| compound | system | functional | remark | Bader charge of that N [e] |
|---|---|---|---|---|
| nitrogen-on-oxygen substitutional defect in InGaZnO4 (amorphous, low density, 4.75 g/cm³) | charge state 0, N–Ga bond length 1.86 Å, N–In bond lengths 2.09 and 2.13 Å | DFT-r2SCAN | a learned potential made the glass | -1.14 |